Calculated properties

With r2SCAN+rVV10, we obtain for BeSnSb2 (space group I-42d) a magnetic moment per atom of 0.00 Bohr magnetons per atom.
With r2SCAN+rVV10, we obtain for GdTe3 (space group Cmcm, No. 63) an elastic shear modulus of 25 GPa and a Young's modulus of 64 GPa.
Calculations on BiO4Pt2 (space group I41/a, No. 88) with r2SCAN meta-GGA yield a magnetic moment per atom of 0.00 Bohr magnetons per atom.
With r2SCAN meta-GGA, we obtain for Br6O18PtRb2 (space group R-3, No. 148) a magnetic moment per atom of 0.00 Bohr magnetons per atom.